Simulation summary

Calculations on a Zn atom (neighbours O at 1.89, 1.94, 1.97 and 2.05 Å; nearest metal Zn at 2.73 Å; 2.72 Å from the defect) at interstitial H (charge +1; as a hydroxyl; nearest metals Ga at 2.4 Å, In at 2.5 Å, Zn at 2.6 Å, Zn at 2.7 Å and In at 3.2 Å) in amorphous In-Ga-Zn-O (In:Ga:Zn = 2:1:3) with HSE06 ΔSCF on r2SCAN geometries (remark: not checked against measurements; a learned potential made the glass; includes a lasting rearrangement of the glass; without the cell's charged background, about 0.2 eV higher per unit of positive charge) yield a core-level Zn 2p binding-energy shift (relative to its element's mean in the defect-free film) of 0.17 eV.
Calculations on a Zn atom (neighbours O at 1.90, 1.90 and 1.96 Å; nearest metal Zn at 2.95 Å; 2.38 Å from the defect) at an O vacancy (charge +2; the missing O was bonded to 2 In and 1 Zn; nearest metals In at 2.1 Å, Zn at 2.4 Å, In at 3.0 Å, Zn at 3.0 Å and In at 3.2 Å) in amorphous oxide of In and Zn in the atomic ratio 2:1 with LAK ΔSCF on r2SCAN geometries (remark: not checked against measurements; a learned potential made the glass; includes a lasting rearrangement of the glass; without the cell's charged background, about 0.2 eV higher per unit of positive charge) yield a core-level Zn 2p binding-energy shift (relative to its element's mean in the defect-free film) of 0.60 eV.